## cubic Al4As3P (space group No. 215)
GGA-PBEsol results
bulk modulus: 76 GPa

## monoclinic Ga2In8PNAs8 (space group No. 5)
MACE-MPA-0+D3(BJ) (machine-learned potential) results
bulk modulus: 63 GPa

## cubic Cr4MgCaO8 (space group No. 216)
MACE-MPA-0 (machine-learned potential) results
remark: not the ground state
bulk modulus: 147 GPa

## monoclinic MoWO4 (space group No. 8)
r2SCAN+D3(BJ) results
bulk modulus: 111 GPa